Simulation summary

1. rhombohedral Ba₂TlIO₆ (No. 148): r²SCAN+D3(BJ) electron effective mass m* 0.60 m_0
2. tetragonal BaLaZr₂O₆ (No. 123): MACE-MPA-0 (machine-learned potential) C44 50.42 GPa, νH 0.314, vL (polycrystal) 6.309 km/s, transverse sound velocity vt of the polycrystalline aggregate 3.286 km/s, Debye temperature from elastic constants 445.4 K
3. monoclinic Hf₃SnS₈ (No. 3): DFT-r2SCAN crystallographic density Dx 5.707 g cm⁻³, mean distance to the closest neighbouring atom 2.515 Å, lattice parameter a 5.763 Å, lattice constant b 7.216 Å, c-axis lattice parameter 6.372 Å, ∠(a, c) of the conventional cell 90.45 deg
4. orthorhombic NbAu (No. 67): MACE-MPA-0 (machine-learned potential) (remark: without LO-TO splitting) highest optical phonon frequency at Γ 212 cm^-1
5. tetragonal In₂Al₂P₃As (No. 115): GFN1-xTB (tight binding) frequency of the lowest Γ-point optical mode (negative values denote imaginary frequencies) 31.10 cm^-1
6. orthorhombic PbCd₃Se₂Te₂ (No. 38): DFT-PBEsol harmonic average of the effective mass of holes over crystal directions 0.592 m_0, VRH shear modulus G 12.93 GPa, Young's modulus E in the Hill approximation 34.94 GPa, νH 0.351, vL (polycrystal) 2.991 km/s
7. tetragonal Ti₂ZnSn (No. 123): DFT-PBEsol bulk modulus 113 GPa
8. tetragonal FrTl₂NbSe₄ (No. 121): DFT-r2SCAN V/N 35.6 A^3/atom
9. Sc2ZrIn (P4/mmm): MACE-MPA-0 (machine-learned potential) V/N 23.2 A^3/atom
10. rhombohedral SrBaSeTe (No. 160): DFT-r2SCAN V/N 37.2 A^3/atom
11. trigonal In₃Ga₃Sb₄As₂ (No. 156): DFT (LDA) (remark: doubtful: it includes the strain energy of another functional's geometry) formation enthalpy -0.09 eV per atom
12. Y2GaTe (R-3m): WC N(E) within ~0.2 eV of EF 0.411 states/eV per atom, mean Fermi speed 5.277 10⁵ m/s
13. LiYCl4 (C2/m), -1% uniaxial strain along [010]: DD-r²SCANH+SOC calculated bandgap energy 7.09 eV
14. triclinic CsYIn₂BrCl₅ (No. 1): HISS bulk modulus 7 GPa
15. tetragonal CrMoNi₈ (No. 83): DFT (LDA) V/N 10.5 A^3/atom
16. SrScInSnO6 (R3): DFT-r2SCAN crystallographic density Dx 5.790 g cm⁻³, mean distance to the closest neighbouring atom 2.099 Å, lattice parameter a 5.548 Å, c-axis lattice parameter 14.91 Å, avg. NN distance at the Sc site (6 neighbors) 2.130 Å
17. orthorhombic Ga₂AlSb₃ (No. 20): DFT (LDA) formation enthalpy -0.17 eV per atom
18. cubic Ti₃NbN₄ (No. 221): PET-OMAD-S (machine-learned potential) V/N 9.6 A^3/atom
19. Ca2InIO6 (R3): DFT-r2SCAN frequency of the lowest Γ-point optical mode (negative values denote imaginary frequencies) 86.76 cm^-1
20. tetragonal PdNiIn (No. 129): DFT-PBEsol formation enthalpy -0.21 eV per atom
21. tetragonal LaAgMgCd₄ (No. 123): DFT-HSE06 formation enthalpy -0.18 eV per atom
22. rhombohedral ScAs₃Se₆ (No. 160), with the lattice vectors of ScSb₃Se₆: r²SCAN+rVV10 calculated bandgap energy 0.38 eV
23. Zr8Ni3Ge (P422): DFT (LDA) (remark: doubtful: it includes the strain energy of another functional's geometry) formation enthalpy -0.41 eV per atom
24. orthorhombic SnGe₃ (No. 44): PET-OMat-S (machine-learned potential) V/N 27.0 A^3/atom
25. monoclinic Sr₂LaTaO₆ (No. 12): DD-r²SCANH calculated bandgap energy 6.18 eV
26. orthorhombic Si₄C₃Ge (No. 25), +2% biaxial strain parallel to (001), zero out-of-plane strain: DFT-r2SCAN (remark: without LO-TO splitting) highest optical phonon frequency at Γ 757 cm^-1
27. trigonal TiTaGaC (No. 164): DFT-PBEsol bulk modulus 179 GPa
28. rhombohedral LaAuS₂ (No. 166): SCAN electron effective mass m* 0.75 m_0
29. Ba2SnGeO6 (P21): DFT-PBEsol (remark: without LO-TO splitting) highest optical phonon frequency at Γ 771 cm^-1
30. rhombohedral Sc₄PdNi₂Cu (No. 166), +1% biaxial strain parallel to (101̄0), zero out-of-plane strain: DFT-PBEsol frequency of the lowest Γ-point optical mode (negative values denote imaginary frequencies) 71.15 cm^-1
31. orthorhombic Cd₃Hg₂S₄Te (No. 44): N12 VRH shear modulus G 16.59 GPa, Young's modulus E in the Hill approximation 45.07 GPa, νH 0.358, vL (polycrystal) 3.500 km/s, transverse sound velocity vt of the polycrystalline aggregate 1.645 km/s, Debye temperature from elastic constants 183.9 K
32. monoclinic Ba₄AsI₅ (No. 12), with the lattice vectors of Pb₄AsI₅: DFT-PBEsol (remark: without LO-TO splitting) highest optical phonon frequency at Γ 162 cm^-1